Simulation summary

triclinic Al₃Sr₃N₅ (P-1) by r²SCAN → conduction-band effective mass 0.36 m0
orthorhombic PbTa₂O₆ (lead metatantalate) (Pnma) by HSE06 → computed bandgap energy 3.9 eV
hexagonal Al₆MnSi₂ (P-62m), (10-11) surface by r²SCAN → E_surf 1.1 J m⁻²
monoclinic Zr₈CO₃ (C2/m) by r²SCAN → magnetic moment per atom 0.0 μ_B/atom